{"compound": "trigonal Bi2Ga2Te5", "space_group": "#164", "method": "rev-vdW-DF2", "E_surf for the lowest-energy termination of the most easily formed face [J/m2]": 0.17, "electron work function for the energetically most favorable surface orientation and termination [eV]": 4.85}
{"compound": "tetragonal Na2ZnSnS4", "space_group": "#82", "method": "PBE0", "magnetic moment [μB per atom]": 0.0}
{"compound": "hexagonal PtTi3N2", "space_group": "#194", "system": "neutral nitrogen vacancy (VN), N-rich", "method": "r2SCAN", "formation enthalpy [eV]": 3.7}
{"compound": "trigonal BaPt2O6", "space_group": "#162", "method": "r2SCAN+rVV10", "calculated density [g cm⁻³]": 7.61, "E_hull (compound itself excluded from the hull) [meV atom⁻¹]": 69, "crystal binding energy relative to isolated atoms [eV per atom]": 4.68, "DOS at EF [per eV per atom]": 0.08}
{"compound": "Heusler Ni2MnSn", "space_group": "Fm-3m", "system": "(110) surface, slab: large", "method": "RPBE", "RPBE adsorption energy of H [eV]": -0.451, "RPBE Ead(CO) [eV]": -1.24, "RPBE ΔΔE_ads (H − CO) [eV]": 0.79}
{"compound": "triclinic (NO2)8Pd(AsF6)7F6", "space_group": "#2", "method": "HSE06", "theoretical electronic band gap [eV]": 1.7}
{"compound": "triclinic Sb8Se3S9", "space_group": "#2", "system": "interstitial copper atom (Cu(i))", "method": "the study of a defect (r2SCAN+rVV10, against HSE06's band edges)", "defect formation energy for a midgap Fermi level, minimized over the allowed atomic chemical potentials [eV]": 0.29, "interstitial formation energy at mid-gap (elemental reference) [eV]": 0.04}
{"compound": "orthorhombic ScNiB4", "space_group": "#55", "method": "RPBE", "remark": "−0.67 eV on another face", "RPBE adsorption energy of H [eV]": -0.88}